Computed values

BEEF-vdW gives trigonal AgSnGaF6 (silver tin gallium fluoride) (P3) a calculated band gap of 3.6 eV.
RPA@r²SCAN predicts that trigonal B3GaN4 (P3m1) has an energy of formation of -0.8 eV/atom.
SevenNet-l3i5 (machine-learned potential) predicts that Ba3Hf2ZrO9 (Cmmm) has a shear modulus (Hill average) of 94.76 GPa, a Young's modulus (Hill average) of 236.1 GPa, a Poisson's ratio (Hill average) of 0.245, a longitudinal speed of sound in a polycrystal of 6.165 km/s, a transverse speed of sound in a polycrystal of 3.580 km/s and an elastic Debye temperature of 479.2 K.
r²SCAN+rVV10 predicts that alpha-molybdenum(III) chloride has a net moment of 0.0 μB/atom.
r²SCAN+rVV10 predicts that orthorhombic VMoS4 (vanadium molybdenum sulfide) (Amm2) (remark: doubtful: it includes the strain energy of another functional's geometry) has an energy of formation of -1.0 eV/atom.
MS2 gives ZrRuAg2 (I4/mmm) a density of states within about 0.2 eV of the Fermi level of 0.420 states/eV per atom and a mean Fermi velocity of 3.407 10⁵ m/s.
LDA gives Rb2TaNbO6 (Imm2) (on the lattice of K2TaNbO6) a calculated band gap of 2.0 eV.
LDA gives AlGa (R-3m) a volume of 16 Å³/atom.
HSE12s gives cubic intermetallic Pd6HfSn (Fm-3m) (remark: doubtful: it includes the strain energy of another functional's geometry) an energy of mixing from Pd3Sn and Pd3Hf in the Pm-3m structure of 9.777 meV/atom.
PBEsol gives orthorhombic Cs2Rb2AuI3 (cesium rubidium gold iodide) (Cmmm) (remark: doubtful) a hole mass (harmonic mean over directions) of 1.770 m_e.
HISS gives Ba2SeH2 (I4/mmm) (remark: doubtful) a hole mass (harmonic mean over directions) of 1.958 m_e.
PET-OMAD-S (machine-learned potential) gives rhombohedral intermetallic SrAgIn2 (R3m) a shear modulus (Hill average) of 20.62 GPa, a Young's modulus (Hill average) of 52.65 GPa, an elastic constant C11 of 84.56 GPa, an elastic constant C12 of 38.40 GPa, an elastic constant C13 of 22.82 GPa and an elastic constant C33 of 43.58 GPa.
r2SCAN gives LaYRu2Co2B4 (C222) (+1.5% uniaxial strain along [100]) a density of states within about 0.2 eV of the Fermi level of 0.234 states/eV per atom, an energy relative to the unstrained cell of 2.877 meV/atom and a uniaxial stress, positive in tension of 4.457 GPa.
r2SCAN predicts that hexagonal intermetallic PtAu (P63/mmc) has a volume of 16 Å³/atom.
rVV10 gives orthorhombic SbO2At (Cmcm) a volume of 22 Å³/atom.
MACE-MPA-0 (machine-learned potential) predicts that orthorhombic In2Al3NAs4 (Imm2) has an energy of formation of -0.3 eV/atom.